Calculated properties

When trigonal Mg2KCs3Cl8 (P-3m1) is calculated with r2SCAN + spin-orbit coupling, the SOC-induced valence-band spin splitting is 0.00 meV, the α (VB spin splitting) is 0.00 eV Å, the CB spin splitting is 0.00 meV and the coefficient α of the linear-in-k spin splitting in the conduction band is 0.00 eV Å.
When triclinic C17H17FO2 (P-1) is calculated with r2SCAN + spin-orbit coupling, the SOC-induced valence-band spin splitting is 0.00 meV, the α (VB spin splitting) is 0.00 eV Å, the CB spin splitting is 0.00 meV and the coefficient α of the linear-in-k spin splitting in the conduction band is 0.00 eV Å.
When tetragonal InRb4SbBr12 (P4/mmm) is calculated with r2SCAN + spin-orbit coupling, the SOC-induced valence-band spin splitting is 0.00 meV, the α (VB spin splitting) is 0.00 eV Å, the CB spin splitting is 0.00 meV and the coefficient α of the linear-in-k spin splitting in the conduction band is 0.00 eV Å.
We ran r2SCAN + spin-orbit coupling on rhombohedral ordered Sn0.25Ge0.75Br2 (R-3m) and found that its SOC-induced valence-band spin splitting is 0.00 meV, its α (VB spin splitting) is 0.00 eV Å, its CB spin splitting is 0.00 meV and its coefficient α of the linear-in-k spin splitting in the conduction band is 0.00 eV Å.
We ran r2SCAN + spin-orbit coupling on Tl3P11 (Cm) and found that its SOC-induced valence-band spin splitting is 16 meV, its CB spin splitting is 94 meV and its coefficient α of the linear-in-k spin splitting in the conduction band is 0.71 eV Å.
When monoclinic RaTiP2O8 (C2/m) is calculated with r2SCAN + spin-orbit coupling, the SOC-induced valence-band spin splitting is 0.00 meV, the α (VB spin splitting) is 0.00 eV Å, the CB spin splitting is 0.00 meV and the coefficient α of the linear-in-k spin splitting in the conduction band is 0.00 eV Å.
We ran r2SCAN + spin-orbit coupling on Cs4AsBr (C2/c) and found that its SOC-induced valence-band spin splitting is 0.00 meV, its α (VB spin splitting) is 0.00 eV Å, its CB spin splitting is 0.00 meV and its coefficient α of the linear-in-k spin splitting in the conduction band is 0.00 eV Å.
When monoclinic BiBa2O4 (C2) is calculated with r2SCAN + spin-orbit coupling, the SOC-induced valence-band spin splitting is 2 meV and the CB spin splitting is 2 meV.
When triclinic C13H11ClO4 (P-1) is calculated with r2SCAN + spin-orbit coupling, the SOC-induced valence-band spin splitting is 0.00 meV, the α (VB spin splitting) is 0.00 eV Å, the CB spin splitting is 0.00 meV and the coefficient α of the linear-in-k spin splitting in the conduction band is 0.00 eV Å.
We ran r2SCAN + spin-orbit coupling on monoclinic Hg5I2 (C2/m) and found that its SOC-induced valence-band spin splitting is 0.00 meV, its α (VB spin splitting) is 0.00 eV Å, its CB spin splitting is 0.00 meV and its coefficient α of the linear-in-k spin splitting in the conduction band is 0.00 eV Å.
When rhombohedral PtSeS (R-3m) is calculated with r2SCAN + spin-orbit coupling, the SOC-induced valence-band spin splitting is 0.00 meV, the α (VB spin splitting) is 0.00 eV Å, the CB spin splitting is 0.00 meV and the coefficient α of the linear-in-k spin splitting in the conduction band is 0.00 eV Å.
We ran r2SCAN + spin-orbit coupling on cubic Sr3P2 (Ia-3) and found that its SOC-induced valence-band spin splitting is 0.00 meV, its α (VB spin splitting) is 0.00 eV Å, its CB spin splitting is 0.00 meV and its coefficient α of the linear-in-k spin splitting in the conduction band is 0.00 eV Å.